Calculations on the scheelite-type RbTcO₄ (001) surface (6.5-Å-thick slab) with DFT (PBE) yield an ionisation energy of 7.1 eV.
With DFT (r2SCAN), we obtain for the Ga₄AlAs₅ (100) surface (Imm2, no. 44) (6.0-Å-thick slab) an E_surf of 0.8 J/m².
With DFT (PBE), we obtain for Li₂PNbS₆ (R3, no. 146) a unit-cell parameter a of 6.320 angstrom, a lattice constant c of 19.38 angstrom, a theoretical density of 2.454 g/cc, a mean nearest-neighbor separation of 2.182 angstrom and an average distance from Li to its 3 nearest neighbors of 2.443 angstrom.
Calculations on Ga substituting for Li in LiSb (P4/mmm) (1 in 16) with DFT (LDA) (remark: doubtful) yield a near-Fermi-level density of states (DOS, window half-width ≈ 0.4 eV) of 0.363 states/eV per atom.
With PBEsol+D3, we obtain for the (100) surface of CdHgTe2 (Pmn21) (4.6 Å film) an E_surf of 0.4 J/m².
Calculations on the δ′-Ti₂N (001) surface (4.4-Å-thick slab) with rev-vdW-DF2 yield a WF of 3.5 eV.
Calculations on 2H-WSSe (P6₃mc, no. 186) with DFT (LDA) yield a harmonic average of the effective mass of holes over crystal directions of 0.715 m₀.
Calculations on FePTe₃ (C2/m, no. 12) with rVV10 yield a unit-cell parameter a of 6.826 angstrom, a lattice parameter b of 11.88 angstrom, a lattice constant c of 6.702 angstrom, a theoretical density of 6.102 g/cc, a mean nearest-neighbor separation of 2.517 angstrom and a β (conventional cell) of 109.8 degrees.
Calculations on a 2D sheet of W₂Mo₂S₇Se (Pm, no. 6) (2-layer) with PBE+D3(BJ) yield a mean nearest-neighbor separation of 2.413 angstrom, a vertical distance between the top and bottom atoms of 9.455 angstrom and a mean interlayer spacing ⟨d⟩ of 6.119 angstrom.
With PET-OMAD-S (machine-learned potential), we obtain for orthorhombic Mo₂C a formation energy of -0.2 eV atom⁻¹. In the lab, it shows a formation enthalpy of -52.3 kJ/mol (orthorhombic, 298 K).
With HSE06@PBE, we obtain for the (010) surface of Cd3SeTe2 (Imm2) (20.2 Å film) a calculated band gap E_g of 1.5 eV.
Calculations on MgTiNi2Bi2 (R3m) with DFT (PBEsol) yield a formation energy of -0.3 eV atom⁻¹.
With DFT (PBE), we obtain for a slab cut parallel to the (110) plane of LiRuGa₂ (approximately 11 Å thick) a calculated band gap E_g of 0.0 eV.
Calculations on N substituting for C (site 2 of 6) in TiSiC2 (P3m1) (1 in 24) with r2SCAN+D3(BJ)-ATM yield a total magnetization of the cell of 0.996 μ_B and a highest spin moment of any atom of 0.104 μ_B.
Calculations on an As substitutional on Te (As_Te) (next to 2 Mo and 1 Re) in MoReS₂Te₂ (Imm2, no. 44) (12.5% As-doped) with DFT (r2SCAN) yield a unit-cell parameter a of 7.066 angstrom, a lattice parameter b of 7.358 angstrom, a lattice constant c of 10.15 angstrom, an avg. dopant–NN distance (3 neighbors) of 2.664 angstrom and a per-atom volume change ΔV/V_0 of -0.934 %.
Calculations on a neutral Ti vacancy (V_Ti) in Cr3Si-type Ti₃Hg (32-atom host supercell, Ti-rich regime) with DFT (r2SCAN) (remark: doubtful: it includes the strain energy of another functional's geometry) yield a formation energy E_f of 2.6 eV.